Zr<sub>3</sub>Si<sub>3</sub>N<sub>8</sub> in #5, at 4 GPa
functional: r2SCAN
calculated VBM–CBM gap: 1.91 eV

MgHgS<sub>2</sub> in #160
functional: HSE06
calculated VBM–CBM gap: 1.66 eV

Ta<sub>6</sub>O in #12, -3% biaxial strain in the (001) plane, other dimensions held
functional: PBEsol
calculated VBM–CBM gap: 0.00 eV

In<sub>3</sub>P<sub>2</sub>As in #8, Cm order with 50% unlike pairs
functional: r2SCAN
calculated VBM–CBM gap: 0.74 eV

In<sub>6</sub>PtGe<sub>2</sub>O<sub>9</sub> in #225, +1% biaxial strain in the (001) plane
functional: HSE06@PBE
calculated VBM–CBM gap: 2.19 eV

CaCO3 in Pnma, -0.8% biaxial strain in the (001) plane
functional: PBEsol
calculated VBM–CBM gap: 4.71 eV

SiO<sub>2</sub> in #33
functional: HSE06@PBE
calculated VBM–CBM gap: 7.51 eV
measured: SiO2 (amorphous, fused silica): band gap = 8.9 eV

Ge<sub>2</sub>NBr, 2D form, on the lattice of Ge2NI
functional: GLLB-SC
calculated VBM–CBM gap: 2.03 eV

PbPtF<sub>6</sub> in #166
functional: PBE0@PBE
calculated VBM–CBM gap: 4.49 eV

TiIr<sub>2</sub>NiSi<sub>4</sub> in #6
functional: revTPSS
calculated VBM–CBM gap: 0.00 eV

PbI2 in P42/mnm
functional: PBEsol
calculated VBM–CBM gap: 1.98 eV
measured: PbI2 (P-3m1): band gap = 2.32 eV (298 K, direct)

Ti<sub>2</sub>SnGeO<sub>8</sub> in #35, on the lattice of Hf2SnGeO8
functional: HSE06
calculated VBM–CBM gap: 3.07 eV